With GGA-PBEsol, we obtain for Zr2InTe4 (P2/m) a bulk elastic modulus of 29 GPa. With r2SCAN meta-GGA, we obtain for YPt2Pb (P6_3/mmc) a DOS within ~0.2 eV of E_F of 0.478 states/eV per atom. With GGA-PBEsol, we obtain for HfSi5N8 (I-4) a mean atomic volume of 11 Å^3/atom. With GGA-PBEsol, we obtain for Fe3InSn2 (P6/mmm) a net magnetization of 0.0 μB per atom. Calculations on Ge2SnSiO8 (Pmmm) with rigid-ion Morse (force field) yield a mean atomic volume of 10 Å^3/atom. Calculations on Ba2SrAlO (P4/mmm) with HSE06 hybrid DFT yield a mean atomic volume of 31 Å^3/atom. With GGA-PBEsol, we obtain for La2TbAg (I4/mmm) a volumetric mass density of 7.849 g/cc, a mean NN distance of 3.240 Å, a unit-cell parameter a of 5.194 Å, a unit-cell parameter c of 17.08 Å and a mean distance between the terbium site and the 4 closest atoms of 3.112 Å. With PET-OMat-S (machine-learned potential), we obtain for LaGe3 (P6_3/mmc) a bulk elastic modulus of 56 GPa. With GGA-PBEsol, we obtain for CdCoF5 (Immm) (spins alternating (001) planes) a DOS within ~0.4 eV of E_F of 0.546 states/eV per atom, a largest local spin magnetic moment μ_spin of 2.819 Bohr magnetons and an energy relative to the ferromagnetically initialized state of -16.30 meV per Co atom. With r2SCAN meta-GGA, we obtain for Pb2SnTi3O9 (Cmmm) a theoretical minimum vertical band gap of 1.636 eV. Calculations on C4Br4S3 (P-1) (+1.5% biaxial strain in the (010) plane) with r2SCAN+D3(BJ)-ATM yield an energy difference ΔE with respect to the unstrained lattice of 0.430 meV/atom and a mean in-plane stress σ_∥ (positive = tensile) of 0.204 GPa. Calculations on V5WRu4 (P4/mmm) with PET-OMat-S (machine-learned potential) yield an E_form of -0.2 eV atom⁻¹.